First-principles data

With r²SCAN, we obtain for AgAu3 intermetallic (I4/mmm) a nearest neighbours (Ag–Au) of 2.90 Å and a nearest neighbours (Au–Au) of 2.90 Å.

Calculations on the lanthanum indium sulfide La5InS4 (I4/m) with HSE06 yield a calculated band gap of 0.00 eV.